First-principles data

| crystal | space group | system | functional | remark | result |
|---|---|---|---|---|---|
| amorphous In-Ga oxide (In:Ga = 1:5) | - | O atom (bonded to 3 Ga; 3.69 Å from the defect) at interstitial H (charge -1; as a hydroxyl; nearest metals Ga at 2.5 Å, Ga at 2.5 Å, Ga at 2.6 Å, Ga at 2.6 Å and Ga at 3.0 Å) | r2SCAN meta-GGA | such values missed their lab check; a learned potential made the glass; metals trap two of the electrons, and in HSE06 such forms are almost never as stable as charge +1 | C_Q(¹⁷O) 5.98 MHz; EFG tensor asymmetry 0.55 |
| cyclo[C(CH2CH3)(SiCl2)CHCHCHCH]* → cyclo[C(CH2CH3)(SiCl)CHCHCHCH]* + Cl* step on NiSi(010) (mixed Ni/Si termination, axes b < a < c) | - | - | optB88-vdW//rev-vdW-DF2 | the same calculation in rev-vdW-DF2 missed its lab check; the saddle has no imaginary mode on a rigid slab | forward barrier E_a,fwd, referenced to the adsorbed reactant 0.34 eV |
| amorphous In-Ga oxide (In:Ga = 2:1) | - | Ga atom (bonded to 5 O; 3.60 Å from the defect) at an O vacancy (charge 0; the missing O was bonded to 2 In and 2 Ga; nearest metals Ga at 1.6 Å, Ga at 1.7 Å, In at 2.6 Å, In at 2.8 Å and Ga at 3.4 Å) | LAK on r2SCAN geometries | such values missed their lab check; a learned potential made the glass; includes a lasting rearrangement of the glass | C_Q(⁷¹Ga) 14.8 MHz |
| dissociation of SiHI* into SiI* and H* on the Si-terminated HfSi(210) surface (lattice parameters b < c < a) | - | - | r2SCAN+rVV10//rev-vdW-DF2 | not checked against measurements | reaction energy with each species adsorbed separately 0.30 eV |
| beta-Ga2O3 | C2/m | Be on Ga's site next to In on Ga's site, charge 0, spin 1/2, on the Ga site with 4 O at a mean 1.84 Å and the Ga site with 6 O at a mean 2.00 Å, about C1 symmetry, nucleus: Be with 4 O at 1.61 to 1.84 Å, part of the defect, 1.84 Å from the atom with the most spin | DD-PBE0 on HSE06 geometries | - | isotropic hyperfine coupling constant for ⁹Be 2.87 MHz; dipolar hyperfine coupling constant T of ⁹Be (A∥ = a_iso + 2T) -1.21 MHz; beryllium-9 nuclear quadrupole coupling constant (NQCC) 1.05 MHz; atomic spin population (Voronoi partitioning) -0.007 electrons |
| zinc-blende ZnS(110) at one H2S per top Zn, of which 1/3 have split into SH and H | - | surface S atom (bonded to H and Zn, and to In of the adsorbate; donating an H bond to S; 0.1 Å below the adsorbate-free surface's top heavy atom; one of 2 alike) beside the adsorbed product of the step S-H* + InMe3 → S-InMe2* + CH4, adsorbed at an areal density of 0.82/nm² | r2SCAN on r2SCAN+rVV10 geometries | the surface is metastable, as it has a lower form; the product may have lower forms | ground-state QTAIM charge of S -0.52 e; Bader charge on core-ionised S, counting the hole's positive charge -0.38 e |
| amorphous Ga-Zn oxide (Ga:Zn = 5:1) | - | O atom (bonded to 2 Ga; to 3 Ga without the defect; 3.92 Å from the defect) at an O vacancy holding one H (charge -1; as H on metal; the missing O was bonded to 2 Ga and 2 Zn; nearest metals Zn at 1.6 Å, Ga at 1.8 Å, Ga at 2.1 Å, Zn at 2.2 Å and Ga at 3.2 Å) | r2SCAN meta-GGA | such values missed their lab check; a learned potential made the glass; metals trap two of the electrons; the sign means little, as η is near 1 | C_Q(¹⁷O) -5.53 MHz; EFG tensor asymmetry 0.93 |
| short-circuited metal-insulator-metal stack (metal: Mo(110), insulator: wurtzite Al0.67Sc0.33N(0001)) | - | 8 cation planes thick, ordered alloy with zigzag chains of the rarer cation, bcc Mo strained to fit the film, abrupt single-domain model, with Ta in place of the metal of the electrode's first plane at its top interface, polarized toward the top interface | TASK on r2SCAN+rVV10 geometries | not checked against measurements | electric field across the film thickness (negative when opposing the polarisation) 2.6 MV/cm |